r²SCAN predicts that WMo2 (space group I4/mmm) has an absorptive part of the interband relative permittivity at 0.5 eV of 23, an absorptive part of the interband relative permittivity at 0.75 eV of 22, an absorptive part of the interband relative permittivity at 1 eV of 21, an absorptive part of the interband relative permittivity at 1.25 eV of 18, an absorptive part of the interband relative permittivity at 1.5 eV of 20 and an absorptive part of the interband relative permittivity at 2 eV of 28.
r²SCAN gives LuTiSi (space group P4/nmm) a logarithmic volume derivative of the magnetic moment of 0.75 and a bulk modulus −V(∂P/∂V) of 101 GPa.
r²SCAN predicts that BaYAg2 (space group P4/mmm) has an elastic constant C11 of 60.4 GPa, an elastic constant C12 of 34.0 GPa, an elastic constant C13 of 28.7 GPa, an elastic constant C33 of 71.8 GPa, an elastic constant C44 of 14.5 GPa and an elastic constant C66 of 25.2 GPa.
r²SCAN predicts that La3Ir2Ga4 (space group C2/m) has a mean Bader basin volume V_Bader of La of 23.1 Å³, a mean Bader basin volume V_Bader of Ir of 25.2 Å³ and a mean Bader basin volume V_Bader of Ga of 20.5 Å³.
r²SCAN predicts that Ba2Pt4CuZn3 (space group P-4m2) has an absorptive part of the interband relative permittivity at 3 eV of 12 and an absorptive part of the interband relative permittivity at 5 eV of 5.2.
r2SCAN+U gives Fe10OF19 (space group Amm2) an O atomic magnetic moment μ(O) of 0.28 Bohr magnetons.
r²SCAN gives Y8CuAl2 (space group C2/m) an elastic constant C44 of 40.0 GPa, an elastic constant C55 of 11.9 GPa, an elastic constant C66 of 37.6 GPa, an elastic constant C15 of 1.2 GPa, an elastic constant C25 of 1.7 GPa and an elastic constant C35 of -6.9 GPa.
r²SCAN predicts that Ba7Ir(BO3)6 (space group R-3) has an oxygen 2p occupation number per atom of 5.1 and a centre of gravity of the occupied O 2p states with respect to the top of the valence band of -3.22 eV.
r²SCAN predicts that LaCoRhP2 (space group I-4m2) has a modulus of the cobalt nuclear quadrupole coupling e²Qq/h of 5.50 MHz, a max. NQR freq. (Co) of 1.18 MHz, an EFG Vzz (Rh) of 0.86 ×10²¹ V/m², a rhodium electric field gradient (EFG) asymmetry parameter of 0.30, an EFG Vzz (P) of 1.06 ×10²¹ V/m² and a phosphorus electric field gradient (EFG) asymmetry parameter of 0.45.
r²SCAN predicts that La2Co2Cl (space group P-6m2) has an average La Bader charge of 1.36 e, an average Co Bader charge of -0.92 e and an average Cl Bader charge of -0.89 e.
r2SCAN+U gives CaU2O6 (space group Immm) a conduction-band density-of-states effective mass of 2.1 m0, an effective conduction band density of states (300 K) of 7.7e+19 per cm³, a splitting between the lowest CB and the next like-spin CB of 0.22 eV, a valence-band hole effective mass of 9.0 m0, a mdh* of 15 m0 and an effective density of states in the valence band at 300 K of 1.5e+21 per cm³.
HSE06 predicts that SrGa2O4 (space group P21/c) has a computed bandgap of 4.5 eV. When SrGa2O4 (phase not stated) is measured, the optical gap is 4.7 eV (optical absorption).
r²SCAN predicts that Mg2Zn3 (space group Fdd2) has a mean Bader basin volume V_Bader of Mg of 7.2 Å³ and a mean Bader basin volume V_Bader of Zn of 24.4 Å³.
r²SCAN predicts that Cu4Au3Al (space group Immm) has an optical reflectivity R at 450 nm of 49 %, an optical reflectivity R at 550 nm of 64 %, an optical reflectivity R at 633 nm of 79 % and an optical reflectivity R at 650 nm of 82 %.
r²SCAN gives Y2Al3Si (space group Pmm2) an elastic constant C44 of 65.6 GPa, an elastic constant C55 of 64.0 GPa and an elastic constant C66 of 65.5 GPa.
r²SCAN predicts that HfPtGa (space group P-62m) has a DOS at EF with SOC of 0.19 per eV per atom.